{"compound": "clean Mo(110) vs. a-Si3N4 bearing 4.3 NH2/nm² and 4.3 NH/nm²", "system": "initial uptake of Mo(C6H6)2 after the inhibitor bis(dimethylamino)dimethylsilane (100 Pa; a layer with a one-molecule gap in each cell wherever it stays), under 10 Pa of precursor", "method": "transition-state theory on r2SCAN+rVV10 (no better than guessing on published processes)", "remark": "this method missed its lab check on sticking probabilities; first steps on ideal surfaces, not a film's selectivity; one patch of a glass that a learned potential made; the limits are for a further step that takes 1 s or no time; the slab has a lower form; this approach missed its lab check on selectivity; uptake on Mo(110) may be too high; uptake on Si3N4 may be too low", "lower limit of log10 of the uptake rate on Mo(110) over that on Si3N4 (150 °C)": 16.8, "lower limit of log10 of the uptake rate on Mo(110) over that on Si3N4 (250 °C)": 14.5, "lower limit of log10 of the uptake rate on Mo(110) over that on Si3N4 (350 °C)": 13.0, "upper limit of log10 of the uptake rate on Mo(110) over that on Si3N4 (150 °C)": 20.4, "upper limit of log10 of the uptake rate on Mo(110) over that on Si3N4 (250 °C)": 17.4, "upper limit of log10 of the uptake rate on Mo(110) over that on Si3N4 (350 °C)": 15.2}